Computed values

Q: What does LDA give for Nb incorporated on the Hf sublattice (Nb_{Hf}) in Hf4AlP (space group I422, no. 97) (1 of 16 replaced)?
A: The density of states N(E) averaged over approximately E_F ± 0.4 eV is 0.498 states/eV per atom.

Task: estimate the PET-OMat-S (machine-learned potential) result for MnPt8 (space group I4/mmm).
Answer: G_Hill 62.95 GPa, Hill-averaged Young's modulus 171.6 GPa, elastic modulus C11 308.8 GPa, elastic modulus C12 139.9 GPa, elastic modulus C13 181.7 GPa and elastic modulus C33 254.4 GPa